Calculated properties

GaBP2 (P3m1), +0.8% biaxial strain in the (10-10) plane
functional: PBEsol on HSE06 bands + SOC
one-third of the trace of the electron mobility tensor at 300 K: 703.4 cm² V⁻¹ s⁻¹
mean mobility of electrons parallel to the strained plane at T = 300 K: 878.5 cm² V⁻¹ s⁻¹
hole mobility μ_h at 300 K (averaged over directions): 714.0 cm² V⁻¹ s⁻¹
μ_h (strain-plane average, 300 K): 433.8 cm² V⁻¹ s⁻¹
p-type carrier mobility at 300 K, perpendicular to the plane of applied strain: 1275 cm² V⁻¹ s⁻¹

magnesium tin nitride (#122), +2% uniaxial strain along [100]
functional: PBEsol on HSE06 bands + SOC
one-third of the trace of the electron mobility tensor at 300 K: 1039 cm² V⁻¹ s⁻¹
longitudinal electron mobility (parallel to stress, 300 K): 1037 cm² V⁻¹ s⁻¹
mean transverse electron mobility (⊥ to the loading axis, 300 K): 1040 cm² V⁻¹ s⁻¹

InGaN2 (I-42d), -1% biaxial strain in the (001) plane
functional: PBEsol on HSE06 bands + SOC
one-third of the trace of the electron mobility tensor at 300 K: 2078 cm² V⁻¹ s⁻¹
mean mobility of electrons parallel to the strained plane at T = 300 K: 2133 cm² V⁻¹ s⁻¹
μ_e,⊥(300 K) along the strain-plane normal: 1967 cm² V⁻¹ s⁻¹
hole mobility μ_h at 300 K (averaged over directions): 67.30 cm² V⁻¹ s⁻¹
μ_h (strain-plane average, 300 K): 67.11 cm² V⁻¹ s⁻¹
p-type carrier mobility at 300 K, perpendicular to the plane of applied strain: 67.67 cm² V⁻¹ s⁻¹

Al4P2AsSb (#38), -0.75% biaxial strain in the (001) plane
functional: PBEsol on HSE06 bands + SOC
one-third of the trace of the electron mobility tensor at 300 K: 706.4 cm² V⁻¹ s⁻¹
mean mobility of electrons parallel to the strained plane at T = 300 K: 572.0 cm² V⁻¹ s⁻¹
μ_e,⊥(300 K) along the strain-plane normal: 975.1 cm² V⁻¹ s⁻¹
hole mobility μ_h at 300 K (averaged over directions): 337.2 cm² V⁻¹ s⁻¹
μ_h (strain-plane average, 300 K): 411.2 cm² V⁻¹ s⁻¹
p-type carrier mobility at 300 K, perpendicular to the plane of applied strain: 189.3 cm² V⁻¹ s⁻¹

InBP2 (#26)
functional: PBEsol on HSE06 bands + SOC
one-third of the trace of the electron mobility tensor at 300 K: 185.2 cm² V⁻¹ s⁻¹
hole mobility μ_h at 300 K (averaged over directions): 317.7 cm² V⁻¹ s⁻¹

selenium disulphide (#5)
functional: PBEsol on HSE06 bands + SOC
one-third of the trace of the electron mobility tensor at 300 K: 25.51 cm² V⁻¹ s⁻¹
longitudinal electron mobility (parallel to stress, 300 K): 25.60 cm² V⁻¹ s⁻¹
mean transverse electron mobility (⊥ to the loading axis, 300 K): 25.47 cm² V⁻¹ s⁻¹
hole mobility μ_h at 300 K (averaged over directions): 49.36 cm² V⁻¹ s⁻¹
μ_h along the stress axis at 300 K: 36.26 cm² V⁻¹ s⁻¹
average hole mobility perpendicular to the stress at 300 K: 55.91 cm² V⁻¹ s⁻¹

ScAl3N4 (#38), at 8 GPa
functional: PBEsol on HSE06 bands + SOC
one-third of the trace of the electron mobility tensor at 300 K: 331.5 cm² V⁻¹ s⁻¹

Sc2GaN3 (I4/mmm), -1% biaxial strain in the (001) plane
functional: PBEsol on HSE06 bands + SOC
one-third of the trace of the electron mobility tensor at 300 K: 238.8 cm² V⁻¹ s⁻¹
mean mobility of electrons parallel to the strained plane at T = 300 K: 349.6 cm² V⁻¹ s⁻¹
μ_e,⊥(300 K) along the strain-plane normal: 17.40 cm² V⁻¹ s⁻¹
hole mobility μ_h at 300 K (averaged over directions): 169.7 cm² V⁻¹ s⁻¹
μ_h (strain-plane average, 300 K): 210.1 cm² V⁻¹ s⁻¹
p-type carrier mobility at 300 K, perpendicular to the plane of applied strain: 89.01 cm² V⁻¹ s⁻¹

diarsenic triselenide (#164)
functional: PBEsol on HSE06 bands + SOC
one-third of the trace of the electron mobility tensor at 300 K: 388.4 cm² V⁻¹ s⁻¹
300 K electron mobility parallel to the basal plane: 520.4 cm² V⁻¹ s⁻¹
μ_e along c at 300 K: 124.6 cm² V⁻¹ s⁻¹
hole mobility μ_h at 300 K (averaged over directions): 62.46 cm² V⁻¹ s⁻¹
hole mobility perpendicular to the c axis at 300 K: 63.82 cm² V⁻¹ s⁻¹
hole mobility parallel to c at T = 300 K: 59.74 cm² V⁻¹ s⁻¹
experimental value: As2Se3 (phase not stated): electron mobility 15 cm²/(V s) (300 K), hole mobility 45 cm²/(V s) (300 K)

Li2Sr2PAs (#187)
functional: PBEsol on HSE06 bands + SOC
one-third of the trace of the electron mobility tensor at 300 K: 50.70 cm² V⁻¹ s⁻¹
300 K electron mobility parallel to the basal plane: 61.05 cm² V⁻¹ s⁻¹
μ_e along c at 300 K: 29.99 cm² V⁻¹ s⁻¹
hole mobility μ_h at 300 K (averaged over directions): 72.00 cm² V⁻¹ s⁻¹
hole mobility perpendicular to the c axis at 300 K: 80.62 cm² V⁻¹ s⁻¹
hole mobility parallel to c at T = 300 K: 54.78 cm² V⁻¹ s⁻¹

MgZrN2 (I41/amd)
functional: PBEsol on HSE06 bands + SOC
one-third of the trace of the electron mobility tensor at 300 K: 486.9 cm² V⁻¹ s⁻¹
300 K electron mobility parallel to the basal plane: 662.8 cm² V⁻¹ s⁻¹
μ_e along c at 300 K: 134.9 cm² V⁻¹ s⁻¹
mean mobility of electrons parallel to the strained plane at T = 300 K: 662.8 cm² V⁻¹ s⁻¹
μ_e,⊥(300 K) along the strain-plane normal: 134.9 cm² V⁻¹ s⁻¹
hole mobility μ_h at 300 K (averaged over directions): 154.4 cm² V⁻¹ s⁻¹

Ga3AlP4 (#115)
functional: PBEsol on HSE06 bands + SOC
remark: doubtful
one-third of the trace of the electron mobility tensor at 300 K: 248.7 cm² V⁻¹ s⁻¹
300 K electron mobility parallel to the basal plane: 254.2 cm² V⁻¹ s⁻¹
mean mobility of electrons parallel to the strained plane at T = 300 K: 254.2 cm² V⁻¹ s⁻¹
hole mobility μ_h at 300 K (averaged over directions): 188.2 cm² V⁻¹ s⁻¹
hole mobility perpendicular to the c axis at 300 K: 189.0 cm² V⁻¹ s⁻¹
hole mobility parallel to c at T = 300 K: 186.7 cm² V⁻¹ s⁻¹

InAlP2 (#115), +0.5% biaxial strain in the (110) plane
functional: PBEsol on HSE06 bands + SOC
one-third of the trace of the electron mobility tensor at 300 K: 330.1 cm² V⁻¹ s⁻¹
mean mobility of electrons parallel to the strained plane at T = 300 K: 404.2 cm² V⁻¹ s⁻¹
hole mobility μ_h at 300 K (averaged over directions): 214.9 cm² V⁻¹ s⁻¹
μ_h (strain-plane average, 300 K): 200.0 cm² V⁻¹ s⁻¹
p-type carrier mobility at 300 K, perpendicular to the plane of applied strain: 244.6 cm² V⁻¹ s⁻¹
experimental value: Al0.5In0.5P (alloy, F-43m): electron mobility 400 cm²/(V s) (1e+17 carriers per cm³, 300 K, n-type, Se-doped)

rhombohedral tetraaluminium tricarbide, -1.5% biaxial strain in the (11-20) plane
functional: PBEsol on HSE06 bands + SOC
one-third of the trace of the electron mobility tensor at 300 K: 192.8 cm² V⁻¹ s⁻¹
mean mobility of electrons parallel to the strained plane at T = 300 K: 75.99 cm² V⁻¹ s⁻¹
μ_e,⊥(300 K) along the strain-plane normal: 426.4 cm² V⁻¹ s⁻¹
hole mobility μ_h at 300 K (averaged over directions): 54.94 cm² V⁻¹ s⁻¹
μ_h (strain-plane average, 300 K): 67.13 cm² V⁻¹ s⁻¹
p-type carrier mobility at 300 K, perpendicular to the plane of applied strain: 30.55 cm² V⁻¹ s⁻¹

CSi7 (I-42m)
functional: PBEsol on HSE06 bands + SOC
one-third of the trace of the electron mobility tensor at 300 K: 1334 cm² V⁻¹ s⁻¹
300 K electron mobility parallel to the basal plane: 1907 cm² V⁻¹ s⁻¹
μ_e along c at 300 K: 185.8 cm² V⁻¹ s⁻¹
hole mobility μ_h at 300 K (averaged over directions): 555.2 cm² V⁻¹ s⁻¹
hole mobility perpendicular to the c axis at 300 K: 556.8 cm² V⁻¹ s⁻¹
hole mobility parallel to c at T = 300 K: 551.9 cm² V⁻¹ s⁻¹

magnesium germanium diphosphide (#115), -0.5% uniaxial strain along [100]
functional: PBEsol on HSE06 bands + SOC
one-third of the trace of the electron mobility tensor at 300 K: 1008 cm² V⁻¹ s⁻¹
longitudinal electron mobility (parallel to stress, 300 K): 698.2 cm² V⁻¹ s⁻¹
mean transverse electron mobility (⊥ to the loading axis, 300 K): 1163 cm² V⁻¹ s⁻¹
hole mobility μ_h at 300 K (averaged over directions): 71.56 cm² V⁻¹ s⁻¹
μ_h along the stress axis at 300 K: 154.6 cm² V⁻¹ s⁻¹
average hole mobility perpendicular to the stress at 300 K: 30.04 cm² V⁻¹ s⁻¹

GaAl2SbP2 (#8)
functional: PBEsol on HSE06 bands + SOC
one-third of the trace of the electron mobility tensor at 300 K: 337.6 cm² V⁻¹ s⁻¹
hole mobility μ_h at 300 K (averaged over directions): 128.7 cm² V⁻¹ s⁻¹

BeZnSeTe (#25), +1.5% uniaxial strain along [001]
functional: PBEsol on HSE06 bands + SOC
one-third of the trace of the electron mobility tensor at 300 K: 376.7 cm² V⁻¹ s⁻¹
longitudinal electron mobility (parallel to stress, 300 K): 368.4 cm² V⁻¹ s⁻¹
mean transverse electron mobility (⊥ to the loading axis, 300 K): 380.8 cm² V⁻¹ s⁻¹
hole mobility μ_h at 300 K (averaged over directions): 194.1 cm² V⁻¹ s⁻¹
μ_h along the stress axis at 300 K: 141.8 cm² V⁻¹ s⁻¹
average hole mobility perpendicular to the stress at 300 K: 220.3 cm² V⁻¹ s⁻¹

InGaAl2N4 (#111), +1% biaxial strain in the (001) plane
functional: PBEsol on HSE06 bands + SOC
one-third of the trace of the electron mobility tensor at 300 K: 1082 cm² V⁻¹ s⁻¹
mean mobility of electrons parallel to the strained plane at T = 300 K: 1125 cm² V⁻¹ s⁻¹
μ_e,⊥(300 K) along the strain-plane normal: 995.2 cm² V⁻¹ s⁻¹
hole mobility μ_h at 300 K (averaged over directions): 43.98 cm² V⁻¹ s⁻¹
μ_h (strain-plane average, 300 K): 44.82 cm² V⁻¹ s⁻¹
p-type carrier mobility at 300 K, perpendicular to the plane of applied strain: 42.30 cm² V⁻¹ s⁻¹

NaTaN2 (#122)
functional: PBEsol on HSE06 bands + SOC
one-third of the trace of the electron mobility tensor at 300 K: 78.40 cm² V⁻¹ s⁻¹
300 K electron mobility parallel to the basal plane: 84.84 cm² V⁻¹ s⁻¹
μ_e along c at 300 K: 65.53 cm² V⁻¹ s⁻¹

Sr2IrH5 (#107)
functional: PBEsol on HSE06 bands + SOC
remark: doubtful
one-third of the trace of the electron mobility tensor at 300 K: 30.46 cm² V⁻¹ s⁻¹
300 K electron mobility parallel to the basal plane: 27.28 cm² V⁻¹ s⁻¹
μ_e along c at 300 K: 36.80 cm² V⁻¹ s⁻¹